DD-RSH-CAM gives a Hf dopant on a Zn site (Hf_{Zn}) in tetragonal ordered Mg₀.₅Zn₀.₅Se (space group P4̄m2) (ordered alloy) (remark: spin-orbit coupling matters here, and is left out; less sure for a partly filled d or f shell) an ε(+2/+1) − Ev of 2.36 eV and an Ec − ε(+2/+1) of 1.40 eV.
BEEF-vdW on rescaled rev-vdW-DF2 geometries predicts that substitutional Ru at the Si site 5.4 Å below the Sc-terminated ScSi(010) surface (axes c < a < b) (remark: the same calculation in rev-vdW-DF2 missed its lab check on pure metals; run without spin, though it may be magnetic) has an E_sub (Ru replacing Si, solid Ru and Si as references) of 1.29 eV.
DFT (r2SCAN) predicts that O on Se's site next to P on Se's site in 2H-WSe2 (space group P63/mmc) (2H polytype, at the measured lattice, charge 0, C1 symmetry, local vibrational mode: the 2nd highest of 7) has a kinetic energy distribution (KED) fraction for the O atom in the defect of 0.96 and an inclination to the c axis of the motion of the oxygen atom in the defect of 84 degrees.
r²SCAN ΔSCF gives a hydroxyl's O at interstitial H (charge +1) in amorphous In₂O₃ (remark: a learned potential made the glass; some sites aren't minima in HSE06; some sites include a lasting rearrangement of the glass) a 1-sigma scatter of the oxygen 1s core-electron binding energy shift (ΔCEBE) across 29 sites of 0.37 eV.
rev-vdW-DF2 gives adsorbed SiH₂OC(CF₃)(CHC(CF₃)(O)) on Rh(100) (remark: some starts fell apart, so it may be short-lived) a Si–H bond distance in the adsorbate of 1.50 angstrom and a r_max(C–F), adsorbate-internal bonds of 1.36 angstrom.
DFT (r2SCAN) predicts that the 12 non-hydroxyl O atoms (those within 4 Å of the defect) at interstitial H (charge +1; as a hydroxyl; nearest metals Zn at 2.4 Å, Ga at 2.5 Å, In at 2.7 Å, In at 2.7 Å and In at 3.0 Å) in amorphous In-Ga-Zn oxide (In:Ga:Zn = 5:1:6) (remark: not checked against measurements; a learned potential made the glass; includes a lasting rearrangement of the glass; without the cell's charged background, about 0.2 eV higher per unit of positive charge) has an average initial-state O 1s BE shift vs. the same atoms in the defect-free cell of 0.03 eV.
ωB97M-V//ωB97X-D3(BJ) gives the gas-phase dissociation Zr(GeH3)Cl3⁺ (rearranged) → ZrCl3 + GeH3⁺ (remark: not checked against measurements) a ΔE_diss(0 K) of 1.32 eV.
r²SCAN on HSE06 geometries predicts that Sr on Al's site in wurtzite AlN (space group P63mc) (charge +2, spin 3/2, about Cs symmetry, nucleus: N with 3 Al at 1.90 to 1.94 Å and 1 Sr at 2.30 Å, with the most spin, mean of 3 alike) (remark: the ground state is unsure) has a ¹⁴N quadrupole coupling constant e²qQ/h of 4.57 MHz and a N↑ − N↓ in the atom's Voronoi cell of 0.698 electrons.
hybrid DFT (HSE06) predicts that the complex formed by a La dopant on a Hf site and a Ti dopant on a Hf site (La_{Hf}–Ti_{Hf}) in hafnon (HfSiO₄) (most stable configuration of each charge state) (remark: the supercell may bias an open shell's anisotropy; not checked against measurements) has a formation energy relative to the unstrained crystal at -1.5% hydrostatic volume strain, defect charge 0 of 247 meV, a formation energy relative to the unstrained crystal at +1.5% hydrostatic volume strain, defect charge 0 of -254 meV, an E_form(ε_biax = -2%) − E_form(ε_biax = 0), (001) plane, q = 0 of 335 meV, an E_form(ε_biax = +2%) − E_form(ε_biax = 0), (001) plane, q = 0 of -385 meV, a strain-induced shift in formation energy for the lowest-energy defect orientation, uniaxial stress along [100], -1% strain, q = 0 of 58 meV and a strain-induced shift in formation energy for the lowest-energy defect orientation, uniaxial stress along [100], +1% strain, q = 0 of -114 meV.
HSE06 ΔSCF on r²SCAN geometries gives an Os dopant on a Cd site (Os_{Cd}) in cubic CdTe (charge +2, atom: Te with 1 Os at 2.55 Å and 3 Cd at 2.99 Å, 2.6 Å from the defect) (remark: such values missed their lab check, which had only other elements) a Te 3d core-level shift (CLS) referenced to the ideal bulk crystal of 1.05 eV.
r²SCAN+rVV10//rev-vdW-DF2 gives HI* dissociation into H* and I* on CH₂CHCHCH₂-covered Ru(0001) (CH₂CHCHCH₂ coverage 2.0 nm⁻²) (surface cell area 1.02 nm²) (remark: the same calculation in rev-vdW-DF2 missed its lab check on clean surfaces' barriers) a forward barrier Ea,fwd, referenced to the adsorbed reactant of 0.12 eV and a reverse activation barrier from the separately adsorbed products of 2.74 eV.
RPBE gives Si diffusion along the Σ13 (510)[001] symmetric tilt grain boundary in fcc Al (remark: the same calculation in r2SCAN missed its lab check) a Q = E_f + Em along [15̄0] (E_f = 0 if no defect must form) of 1.25 eV.